{"compound": "rhombohedral Cs3Rb2AuSbP", "space_group": "R3m", "method": "PBEsol", "calculated smallest direct gap [eV]": 1.306}
{"compound": "Tl2LiGaF6", "space_group": "Fm-3m", "method": "DD-r2SCANH", "calculated smallest direct gap [eV]": 6.799}
{"compound": "CdI2-type NiO2", "system": "+3.38% shear strain between [11-20] and [1-100]", "method": "DD-r2SCANH", "calculated smallest direct gap [eV]": 2.320}
{"compound": "orthorhombic Sn2BiSbSe5", "space_group": "Cmc2_1", "method": "LDA", "remark": "doubtful: the gap is so narrow that the bands may be crossed or inverted", "calculated smallest direct gap [eV]": 0.244}
{"compound": "trigonal ZnPbSeTe", "space_group": "P3m1", "method": "r²SCAN", "calculated smallest direct gap [eV]": 1.135}
{"compound": "zinc-blende CdS", "method": "LDA (VWN)", "calculated smallest direct gap [eV]": 0.805, "measured": "band gap 2.42 eV (sphalerite, 298 K)"}
{"compound": "1T-PtS2", "space_group": "P-3m1", "system": "+4.5% shear strain between [11-20] and [0001]", "method": "DD-r2SCANH", "calculated smallest direct gap [eV]": 1.325}
{"compound": "tetragonal BaLaS2F", "space_group": "P4/nmm", "method": "PBEsol", "calculated smallest direct gap [eV]": 0.349}
{"compound": "orthorhombic MgHgZn3S5", "space_group": "Imm2", "method": "HSE06", "calculated smallest direct gap [eV]": 2.464}
{"compound": "monoclinic Cu2ZnGeS2Te2", "space_group": "C2", "system": "+2.4% biaxial strain in the (001) plane, other dimensions held", "method": "HSE06", "calculated smallest direct gap [eV]": 0.964, "strain energy [meV atom⁻¹]": 11.00, "average in-plane normal stress (+ tensile, − compressive) [GPa]": 3.038}
{"compound": "rhombohedral CsKInBi", "space_group": "R3m", "system": "at 0.5 GPa", "method": "LDA", "calculated smallest direct gap [eV]": 0.716}
{"compound": "C5H5N3S", "space_group": "P-1", "method": "HSE06+D3", "calculated smallest direct gap [eV]": 3.099}
{"compound": "trigonal In7GaTe3Se5", "space_group": "P3m1", "system": "at 4.5 GPa", "method": "HSE06+D3", "calculated smallest direct gap [eV]": 0.870}
{"compound": "Mg2GeSe4", "space_group": "Fd-3m", "system": "+0.75% biaxial strain in the (001) plane", "method": "LC-ωPBE", "calculated smallest direct gap [eV]": 5.052, "strain energy [meV atom⁻¹]": 0.842, "average in-plane normal stress (+ tensile, − compressive) [GPa]": 0.841, "measured": "unstrained Mg2GeSe4 (orthorhombic, Pnma): band gap 2.02 eV (single crystal)"}
{"compound": "AgF", "system": "sheet, -2% biaxial strain in its plane", "method": "HSE06", "calculated smallest direct gap [eV]": 2.742}
{"compound": "Al4SiGeS10", "space_group": "P1", "method": "HSE06", "calculated smallest direct gap [eV]": 3.315}